We ran r²SCAN on ordered GaP$_{0.5}$As$_{0.25}$Sb$_{0.25}$ (#156) and found that its formation energy is -0.36 eV/atom. When ZrAgGa$_2$ (#123) is calculated with MACE-MPA-0 (machine-learned potential), the formation energy is -0.41 eV/atom. When ZrNbSe$_4$ (#10) is calculated with MACE-MPA-0 (machine-learned potential) (remark: doubtful: it includes the strain energy of another functional's geometry), the formation energy is -1.05 eV/atom. We ran r²SCAN on cubic CsK$_2$Sb and found that its formation energy is -0.57 eV/atom. When HgSb2Te2Cl2 (C2/m) is calculated with r²SCAN, the formation energy is -0.42 eV/atom. We ran HSE on Li2BaSrSb2 (P-4m2) and found that its formation energy is -0.90 eV/atom. We ran rev-vdW-DF2 on Mg$_5$Si (#189) and found that its formation energy is 0.13 eV/atom. When Ti$_4$ZnCoN$_2$ (#38) is calculated with HSE, the formation energy is -0.99 eV/atom. When Sc$_2$PtO$_2$ (#139) is calculated with SevenNet-l3i5 (machine-learned potential), the formation energy is -2.42 eV/atom. When GaIn3N3As (P3m1) is calculated with r²SCAN, the formation energy is -0.03 eV/atom. When Au4In7Pd (P-43m) is calculated with SevenNet-0 (machine-learned potential), the formation energy is -0.22 eV/atom. When NaLi$_2$N$_9$ (#12) is calculated with PET-OMAD-S (machine-learned potential), the formation energy is -0.23 eV/atom.